Computed values

| Formula | Space group | System | Functional | Remark | Result | measured |
|---|---|---|---|---|---|---|
| ZrPd$_{2}$Cu | #139 | - | r2SCAN meta-GGA | - | atomic volume 15.5 Å³/atom | - |
| OsAl6 | Cmcm | - | r2SCAN meta-GGA | - | formation energy E$_{f}$ of the most favorable swap defect between two different elements 1.59 eV | - |
| Mn$_{2}$GaO$_{4}$ | #74 | neutral Mn vacancy, Mn-rich limit | r²SCAN+U | - | energy of formation 4.30 eV | - |
| LiNb$_{2}$O$_{5}$ | #63 | - | HSE06 hybrid DFT | - | atomic volume 12.5 Å³/atom | - |
| Mg3TeSe2 | Cc | neutral Mg vacancy | r²SCAN+rVV10 | - | M$_{tot}$(with vacancy) − M$_{tot}$(pristine) 0.00 μB | - |
| ordered Ba$_{0.6875}$Sr$_{0.25}$Ca$_{0.0625}$O(100) surface | #139 | - | r2SCAN meta-GGA | - | surface energy 0.42 J/m2 | - |
| Ba$_{15}$MoP$_{48}$ | #1 | - | r²SCAN+rVV10 | the magnetic order is undecided | maximum on-site magnetic moment 1.19 μB; saturation magnetization 0.01 T; magnetic energy difference ΔE = E$_{other}$ − E$_{FM}$ (lowest-energy other order) 0.0 meV per magnetic atom | - |
| cementite-type tricobalt carbide | - | - | r2SCAN meta-GGA | - | formation energy from the elements 0.23 eV atom⁻¹ | formation enthalpy = 3.95 kcal/mol (298 K) |
| CuInSnS$_{4}$ thiospinel | #74 | - | r²SCAN+rVV10 | - | formation energy from the elements -0.62 eV atom⁻¹ | - |
| CsSnSe3 | P-1 | - | r2SCAN meta-GGA | - | formation energy from the elements -0.82 eV atom⁻¹ | - |
| Hf$_{3}$O(11-23) surface | #167 | - | r2SCAN meta-GGA | - | r²SCAN adsorption energy of H -1.35 eV | - |
| ordered Mg$_{0.25}$Hg$_{0.25}$Zn$_{0.5}$Se | #82 | - | r2SCAN meta-GGA | - | high-frequency dielectric constant ε$_{∞}$ (r2SCAN) 6.58 | - |
| ordered Ga$_{0.25}$Al$_{0.75}$N | #6 | Al-site Fe | the study of a defect (r²SCAN, along one configuration coordinate) | - | FWHM of the defect emission band at 300 K 0.54 eV; Huang–Rhys parameter S of the defect center 7.0 | - |
| LaAu$_{4}$Ge$_{2}$(041) surface | #65 | - | r2SCAN meta-GGA | - | electron work function 4.23 eV | - |
| In$_{31}$RhTe$_{16}$S$_{32}$ | #8 | - | r²SCANh | - | atomic volume 32.2 Å³/atom | - |
| MgZn$_{2}$As$_{2}$ | #164 | - | HSE06+D3 | - | formation energy from the elements -0.43 eV atom⁻¹ | - |